Within r²SCAN, the (100) surface of Sr2LaVO3N2 (P21/c) is found to have a r2SCAN E_ads(H2, molecular) of -0.13 eV. Within r²SCAN, a SrLaSiO3N(001) slab (Pnma, No. 62) is found to have a r2SCAN E_ads(H2, molecular) of -0.08 eV. a NbV7S14(0001) slab (P-3, No. 147) was studied in r²SCAN, where its r2SCAN E_ads(H2, molecular) equals -0.21 eV. The (100) surface of Sr2TaN3 (Cmc21) was studied in r²SCAN, where its r2SCAN E_ads(H2, molecular) equals -0.12 eV. Within r²SCAN, a Mg2Ti7O15(001) slab (P2_1/m, No. 11) is found to have a r2SCAN E_ads(H2, molecular) of -0.12 eV. an Y4Ga2O9(10-1) slab (P2_1/c, No. 14) was studied in r²SCAN, where its r2SCAN E_ads(H2, molecular) equals -0.17 eV. The (10-11) surface of GaRe2O6 (P-31m) was studied in r²SCAN, where its r2SCAN E_ads(H2, molecular) equals -0.24 eV. The (01-12) surface of LaAgO2 (R-3m) was studied in r²SCAN, where its r2SCAN E_ads(H2, molecular) equals -0.08 eV. Within r²SCAN, a Sr4InO5(130) slab (I4, No. 79) is found to have a r2SCAN E_ads(H2, molecular) of -0.10 eV. Within r²SCAN, a Co2ZnGa4Ge(111) slab (P-1, No. 2) is found to have a r2SCAN E_ads(H2, molecular) of -0.55 eV. a CuInSeS(012) slab (I2_12_12_1, No. 24) was studied in r²SCAN, where its r2SCAN E_ads(H2, molecular) equals -0.05 eV. Within r²SCAN, a ScHf6N8(100) slab (Fm-3m, No. 225) is found to have a r2SCAN E_ads(H2, molecular) of -0.19 eV. Within r²SCAN, the (112) surface of Sc2Pt2SnTe (P-4m2) is found to have a r2SCAN E_ads(H2, molecular) of -0.30 eV. Within r²SCAN, a Li5InO4(101) slab (Pmmn, No. 59) is found to have a r2SCAN E_ads(H2, molecular) of -0.11 eV. a Ca16Bi12Sc15NbS20(01-18) slab (R3m, No. 160) was studied in r²SCAN, where its r2SCAN E_ads(H2, molecular) equals -0.32 eV. Within r²SCAN, the (110) surface of LiRuZnSb (F-43m) is found to have a r2SCAN E_ads(H2, molecular) of -0.05 eV.